{"compound": "unsupported (011) nanosheet comprising 8 cationic layers of m-HfO2 (P21/c)", "system": "with 1 × (O replaced by NH) on each face per 37 Å² cell", "method": "HSE06 on r²SCAN+rVV10 geometries", "remark": "not checked against measurements; sensitive to the arrangement of H", "magnitude of the vacuum-level offset between the two faces [eV]": 0.01, "ΔIP vs. bare film (bulk VBM reference, mean of both surfaces) [eV]": 0.04}